Simulation summary

SevenNet-0 (machine-learned potential) run on tetragonal NiCoSi4 [P4/mmm], -4.5% biaxial strain in the (001) plane (remark: without LO-TO splitting) finished: highest Γ-point phonon frequency = 367 cm⁻¹
PET-OMat-S (machine-learned potential) run on orthorhombic CoCrB2 [Amm2] (remark: without LO-TO splitting) finished: highest Γ-point phonon frequency = 759 cm⁻¹